formula & case & theory & remark & result \\
\hline
interstitial P in the Ir(100) subsurface & 1.7 × 10¹⁴ P atoms/cm², most stable position down to a depth of 2.15 Å & rev-vdW-DF2 & this method missed its lab check on pure metals; the real surface reconstructs, unlike this one; a host atom moved far off its site & absorption energy (P taken from gaseous PH3 minus 3/2 H2, negative if exothermic) 0.03 eV \\
bare (110)-oriented molybdenum surface & C atom (bonded to O and Cr, and to 3 Mo of the surface; one of 3 alike) of intact adsorbed Cr(CO)6, adsorbed at a surface density of 0.89 × 10¹⁴ per cm² & RPBE ΔSCF on r2SCAN+rVV10 geometries & not checked against measurements & core-level C 1s binding-energy shift (relative to C bonded to O and Cr in gaseous Cr(CO)6, after adding the adsorbate-free surface's work function) -4.13 eV \\
gas-phase oxidative addition NbHCp2 + H2O → NbH2Cp2(OH) & - & PW6B95-D3(BJ)//ωB97X-D3(BJ) & the same calculation in ωB97M-V missed its lab check on transition metals' reaction enthalpies & reaction enthalpy at 298 K -83.1 kJ/mol \\
GaAs(110) with OH singly bound to each top Ga and H singly bound to each top As & etch step *Ga + *AsH + HF(g) + NH3(g) → *Ga-F + *AsH-H + NH3(g) (HF splitting its H-F bond over Ga and AsH, with NH3 as the proton's relay), 1.35 nm² surface cell & r2SCAN+rVV10 & not checked against measurements; an adsorbed atom ends beneath the surface; the surface is metastable, as it has a lower form & reaction energy (from the separated reactants to the separated products, at the best site found) -0.24 eV \\
amorphous In-Zn oxide (In:Zn = 1:5) & O atom (bonded to 1 In and 3 Zn at 1.96 to 2.11 Å), defect-free, quenched sample 3 & r2SCAN & such values missed their lab check; a learned potential made the glass & quadrupole coupling C_Q of ¹⁷O -2.67 MHz; field-gradient asymmetry η 0.81 \\
amorphous In-Ga oxide (In:Ga = 3:1) & O atom (bonded to 3 In and 1 Ga at 2.07 to 2.51 Å), defect-free, quenched sample 8 & r2SCAN & such values missed their lab check; a learned potential made the glass & quadrupole coupling C_Q of ¹⁷O 2.83 MHz; field-gradient asymmetry η 0.53 \\
gaseous Cr(CO)4(PH3) & name: tetracarbonyl(phosphine)chromium & binary-encounter-Bethe (BEB) theory on G0W0 levels//ωB97X-D3(BJ) & not checked against measurements & electron-impact ionization rate coefficient (Maxwellian electrons, kT = 2 eV) 9.4e-16 m³/s; electron-impact ionization rate coefficient (Maxwellian electrons, kT = 3 eV) 5.3e-15 m³/s; electron-impact ionization rate coefficient (Maxwellian electrons, kT = 5 eV) 2.9e-14 m³/s; electron-impact ionization rate coefficient (Maxwellian electrons, kT = 10 eV) 1.4e-13 m³/s \\
gaseous Te(NEtMe)2 & name: bis(ethylmethylamido)tellurium & B2GP-PLYP-D3(BJ)//ωB97X-D3(BJ) & not checked against measurements; the ion is at best metastable & adiabatic ionization energy 6.90 eV \\